Computed values

harmonic transition-state theory on RPBE//rev-vdW-DF2 predicts that the reaction RhCl(PF3)2* → RhCl(PF3)* + PF3* on Rh(211) precovered with 5.6 Cl per nm² (1.78 nm² cell) (remark: may be too fast, as any rise to the separated fragments isn't counted) has a log10 of the probability of reaction per impinging gas molecule at 300 °C, provided the layer does not block it of -5.2. HSE06 ΔSCF on r2SCAN+rVV10 geometries predicts that an F atom (bonded to Ti of the surface) of reacted F2 (split into 2 × F (on Ti)) on chlorinated rutile TiO2(110), with 2.6 terminal Cl and 2.6 bridging Cl per nm² (θ = 0.87 nm⁻²) (remark: not checked against measurements; other products may be lower) has a F 1s core-level shift (CLS) from F bonded to F in the free F₂ molecule of -6.26 eV. HSE06 (relaxed in HSE06) predicts that F_O in amorphous In-Ga-Zn-O (In:Ga:Zn = 5:1:6) (threefold O site in the pristine host, with Ga at 1.84 Å and In at 2.06 and 2.16 Å) (remark: a learned potential made the glass; not checked against measurements; one site in one model; one of its charges may have a lower form; includes a lasting rearrangement of the glass) has a (+/-) thermodynamic transition level below the conduction band edge of -0.90 eV. r²SCAN predicts that a Zn atom (bonded to 4 O; 3.49 Å from the defect) at an O vacancy with one H 2.5 Å away (charge -1; as H on metal; the missing O was bonded to 2 In, 1 Ga and 1 Zn; the metals nearest to the vacant site are In at 1.8 Å, In at 1.9 Å, In at 2.7 Å, In at 3.3 Å and Ga at 3.6 Å) in amorphous In-Ga-Zn oxide (In:Ga:Zn = 5:1:3) (remark: not checked against measurements; a learned potential made the glass; it may ionize in a larger cell; metals trap two of the electrons, and in HSE06 such forms are almost never as stable as charge +1; without the cell's charged background, about 0.2 eV higher per unit of positive charge; with the core hole its sign may differ) has a Zn 1s binding energy shift without final-state effects, relative to the Zn average in the defect-free film of 0.17 eV and a Zn 1s binding energy shift without final-state effects, relative to the same atom in the absence of the defect of -0.01 eV. PBE0-D3(BJ)/SMD//B3LYP-D4 predicts that Ge-H scission in the germanium cluster model Ge(GeH₃)₃-H by H2O, assisted by H₃PO₄, in water (extra explicit H2O: 3, etchant: 1 mol/L, pathway: direct, no adduct) (remark: this method missed its lab check; the change with temperature is unreliable; ωB97M-V's barriers for Ge and SiGe are far above those from measured etch rates) has a log10 k (Eyring, per bond, k in s⁻¹, 80 °C, 1 M etchant) of -11.0 and a log10 k (Eyring, per bond, k in s⁻¹, 160 °C, 1 M etchant) of -8.5. LDA gives a bilayer of HfSSe (S-Hf-Se from the bottom) on GaSe in AbbA CbA stacking (sites lettered from the bottom, anions in capitals, strained to a common lattice) (remark: not checked against measurements) an E_rel (reference stacking: AbbA BaC) of -17.44 meV per unit cell, an interlayer distance between facing atomic planes of 2.931 Å, an electrostatic potential offset between vacuum plateaus (top minus bottom) of -88.7 mV, an interlayer C-mode frequency (rigid-layer approximation) of 15.3 cm-1 and a layer-breathing phonon frequency with the layers treated as rigid of 28.6 cm-1. PBE0-D3(BJ)/SMD//B3LYP-D4 predicts that the aqueous cleavage of the In-O bond of In(OH)2(H2O)-OSn(OH)3 (a cluster model of an oxide of In, Ga, Zn or Sn, such as IGZO or ITO) by F⁻ (3 further explicit waters, etchant at 1 mol/L, a path on which the metal first binds the new group) (remark: this method missed its lab check; the metal has fewer neighbors than in many solids, so may react far more easily than its film; the metal may hold too few waters; ωB97M-V's barriers on metals are below measured ones; forms with a further bridge, which can be much lower, were left out) has an activation free energy at 25 °C (largest rise from the reactants or any earlier minimum) of 35.3 kJ/mol and a log10 k (Eyring, per bond, k in s⁻¹, 25 °C, 1 M etchant) of 6.6. harmonic transition-state theory on optB88-vdW//rev-vdW-DF2 predicts that HCOOH* → HCOO* + H* on Mo(110) precovered with 2.7 CH₂CHCH₂/nm² (1.12 nm² surface supercell) (remark: the same calculation in rev-vdW-DF2 missed its lab check on clean surfaces' barriers; further bonds break past the saddle) has a base-10 logarithm of the forward reaction rate constant in s⁻¹ at 200 °C of 9.9, a base-10 logarithm of the forward reaction rate constant in s⁻¹ at 300 °C of 10.5 and a base-10 logarithm of the per-site reverse rate constant in s⁻¹ at 300 °C and unit coverages of -1.2. LAK on r2SCAN geometries gives an In atom (bonded to 5 O at 2.04 to 2.42 Å) in amorphous InGaO_x (In/Ga = 1/1) (sample 5, generated by quenching, no defect introduced) (remark: such values missed their lab check, which had only other elements; a learned potential made the glass) a ¹¹⁵In C_Q of -357 MHz. HSE06 ΔSCF on r2SCAN geometries predicts that an O atom (neighbours Ga at 1.85 Å (which has 4 O), Ga at 1.90 Å (4 O), Zn at 2.19 Å (5 O), Ga at 2.26 Å (5 O); 3.11 Å from the defect) at an O vacancy with one H 3.9 Å away (charge -1; as H on metal; the missing O was bonded to 1 Ga and 3 Zn; the metals nearest to the vacant site are Ga at 1.6 Å, Zn at 1.6 Å, Ga at 2.0 Å, Ga at 3.2 Å and Ga at 3.3 Å) in amorphous multicomponent oxide with In, Ga and Zn cations in a mole ratio of 1:3:2 (remark: not checked against measurements; a learned potential made the glass; it may ionize in a larger cell; metals trap two of the electrons, and in HSE06 such forms are almost never as stable as charge +1; without the cell's charged background, about 0.2 eV higher per unit of positive charge) has a core-electron binding energy shift ΔCEBE of O 1s from the O mean in the defect-free film of -0.05 eV. RPBE predicts that interstitial B at the Σ3 (112)[1-10] STGB in fluorite CoSi₂ (1 solute atom per 1.04 nm²) (remark: not checked against measurements; it's nearly two separate defects in one place; the fracture surfaces are metastable) has a Rice-Wang change in work of separation per solute atom, solute left in its as-cleaved position (negative if embrittling) of 0.28 eV. ωB97M-V/C-PCM//B3LYP-D4 predicts that the Si–O cleavage reaction SiF₃–OAl(OH)₂(H₂O) + F⁻ in water (aluminum silicate cluster model) (plus 3 explicit H2O, etchant conc. 1 M, proceeding associatively) (remark: this method missed its lab check; in ωB97M-V/SMD it lies below a neighboring minimum, so is no barrier from that side; includes the metal's uptake of water; the metal may hold too few waters; forms with a further bridge, which can be much lower, were left out) has a ΔG(isolated reactants → H-transfer TS4) at 25 °C of -42.8 kJ/mol. ωB97M-V/C-PCM//B3LYP-D4 predicts that the Si(CH₂OH)(OH)₂-OSiH₃ cluster (modelling a low-k film or a silane monolayer) undergoing Si-O bond cleavage by HF₂⁻ in water (plus 3 explicit H2O, etchant conc. 1 M, proceeding associatively) (remark: this method missed its lab check; the change with temperature is unreliable) has a log10 k (Eyring, per bond, k in s⁻¹, 80 °C, 1 M etchant) of 5.3. HSE predicts that the silver interstitial in rhombohedral Bi₂Te₃ (remark: a lower state may be missing; this method missed its lab check) has a most positive stable charge of 1 e and a lowest value of q among the stable charge states of 0.00 e. r²SCAN predicts that an O atom (bonded to 1 Ga and 3 Zn; 3.06 Å from the defect) at an O vacancy with one H 2.4 Å away (charge -1; as H on metal; the missing O was bonded to 1 Ga and 3 Zn; the metals nearest to the vacant site are Zn at 1.6 Å, Ga at 1.8 Å, Zn at 2.0 Å, Zn at 2.5 Å and Zn at 3.5 Å) in amorphous GaZnO_x (Ga/Zn = 1/2) (remark: not checked against measurements; a learned potential made the glass; metals trap two of the electrons, and in HSE06 such forms are almost never as stable as charge +1; without the cell's charged background, about 0.2 eV higher per unit of positive charge; with the core hole its sign may differ) has an O 1s binding energy shift without final-state effects, relative to the O average in the defect-free film of -0.04 eV and an O 1s binding energy shift without final-state effects, relative to the same atom in the absence of the defect of -0.23 eV. GGA-PBEsol gives a single Ge atom adsorbed on Pt(111) (remark: the same calculation in r2SCAN+rVV10 missed its lab check on barriers) an adatom migration barrier for hopping in the most favorable direction of 0.252 eV. r2SCAN+rVV10 gives one H2O molecule in Na₂Si₂O₅ (amorphous) (at rest in the deepest energy well of a single cell, centered 1.42 Å from the closest atom of the undisturbed matrix, with a closest contact of 1.56 Å between H and O) (remark: a learned potential made the glass; bonds of the glass change; for the intact gas, which may also react with the glass) a harmonic vibrational frequency of the guest's 7th highest mode with the glass atoms frozen of 310 cm-1, a harmonic vibrational frequency of the guest's 8th highest mode with the glass atoms frozen of 270 cm-1 and a harmonic vibrational frequency of the guest's 9th highest mode with the glass atoms frozen of 240 cm-1. GGA-PBEsol predicts that Pt randomly substituted for W in W in Im-3m, No. 229 (concentration of 3.0 per 100 host sites) has a g(EF), electronic density of states per atom at the Fermi level of 0.53 states/(eV atom). PBEsol on rescaled r2SCAN geometries gives the Cl-H pair (Cl off-centre on a vacant Ru site and interstitial H) in Ru in P63/mmc (96-site supercell, 2.37 Å apart, sharing no host neighbours, Cl beside 3 Ru, H beside 5 Ru) (remark: not checked against measurements; may include binding to the vacancy beside Cl) an E_bind (> 0 attractive, < 0 repulsive) of 0.303 eV. r2SCAN+rVV10//rev-vdW-DF2 predicts that the reaction ScCp3* → ScCp2* + (Cp)* on Sc/Si-terminated ScSi(010) (axes c < a < b) (remark: this method puts whole depositions too far uphill; an adsorbate's ring lies on the surface, and has nearly left its metal) has a ΔE of reaction with adsorbates at infinite separation of -1.13 eV. RPBE predicts that Zn replacing Si at the (131) twin boundary of C54-type TiSi₂ (1.37 at./nm² of solute, a < b < c) (remark: not checked against measurements) has a segregation energy at the most favorable site relative to the corresponding bulk TiSi₂ site, negative if segregating of -0.46 eV. LAK on r2SCAN geometries gives an O atom (bonded to 1 In, 1 Ga and 2 Zn at 2.04 to 2.13 Å) in amorphous multicomponent oxide with In, Ga and Zn cations in a mole ratio of 2:1:3 (sample 6, generated by quenching, no defect introduced) (remark: such values missed their lab check; a learned potential made the glass) a ¹⁷O quadrupolar coupling constant C_Q of 2.60 MHz. LAK on r2SCAN geometries predicts that an O atom (bonded to 2 In and 1 Ga; 3.81 Å from the defect) at interstitial H (charge -1; as a hydroxyl; nearest metals Ga at 2.5 Å, In at 2.7 Å, Ga at 2.8 Å, Ga at 3.0 Å and In at 3.1 Å) in amorphous In-Ga oxide (In:Ga = 1:2) (remark: such values missed their lab check; a learned potential made the glass; metals trap two of the electrons, and in HSE06 such forms are almost never as stable as charge +1) has a ¹⁷O quadrupolar coupling constant C_Q of 4.99 MHz. LC-ωPBE-D3(BJ)/SMD//B3LYP-D4 gives the aqueous cleavage of the Si-O bond of Si(CH2Cl)(CH3)2-OSiH3 (a cluster model of a silylated oxide or low-k film) by water (3 further explicit waters, in pure water, associative path) (remark: this method missed its lab check; in ωB97M-V/SMD it lies below a neighboring minimum, so is no barrier from that side) a relative Gibbs energy of TS2 (hydrogen transfer, 25 °C, separated reactants as zero) of 125.0 kJ/mol.